Calculated properties

Calculations on Na3InF6 (sodium hexafluoroindate) in Fm-3m, cubic with SCAN yield a mean electron mass of 0.58 m_e.

With r2SCAN+rVV10, we obtain for LuGaAl2S6 (lutetium gallium aluminum sulfide) in R3, rhombohedral (remark: doubtful) a mean electron mass of 0.34 m_e.